We ran hybrid DFT (HSE06) on BeZnSeTe (space group P3m1) and found that its calculated energy band gap is 2.3 eV.
We ran WC on Ag2 Mg1 Zn1 (space group No. 123) and found that its mean density of states in a window of roughly ±0.2 eV centred on EF is 0.261 states/eV per atom.